First-principles data

1. hexagonal MgHfPd2 [P6_3/mmc, No. 194], neutral antisite Hf on the Mg sublattice, vs. pure elements, 32 atoms/cell: PBEsol ΔEf 0.32 eV
2. monoclinic Y2CuSe [P2_1/m, No. 11], neutral Y interstitial, vs. pure elements, 32 atoms/cell: PET-OMAD-S (machine-learned potential) ΔEf 3.14 eV
3. orthorhombic ordered In0.5Ga0.5N [Amm2, No. 38], neutral N vacancy (site 3 of 5), vs. pure elements, 32 atoms/cell: HSE06 (remark: doubtful: it includes the strain energy of another functional's geometry) ΔEf 1.92 eV
4. monoclinic ordered AlSCl0.5Br0.5 [Cm, No. 8], neutral S vacancy (site 2 of 2), vs. pure elements, 36 atoms/cell: r2SCAN+D3(BJ) ΔEf 4.22 eV